## Ba2Ge2Bi in Cmmm
r2SCAN+rVV10 results
formation energy: -0.79 eV per atom

## lanthanum gallium telluride La5Ga2Te2 in Cmce
r2SCAN+rVV10 results
formation energy: -1.14 eV per atom